Calculated properties

optB86b-vdW predicts that the (100) facet of Cu2 In2 Sb1 [#12] (film 17.2 angstroms in thickness) (remark: doubtful: it includes the strain energy of another functional's geometry) has a γ_surf of 0.61 J m-2.